DFT results

Q: What does MACE-MPA-0 (machine-learned potential) give for Gd₃GaO [#221] (remark: not the ground state)?
A: The longitudinal speed of sound in a polycrystal is 4.142 km/s, the transverse speed of sound in a polycrystal is 2.233 km/s and the elastic Debye temperature is 264.7 K.

Q: What does PBEsol give for Pt₂AgAu [#10] (+2% biaxial strain in the (001) plane) (remark: doubtful)?
A: The energy relative to the unstrained cell is 12.85 meV/atom.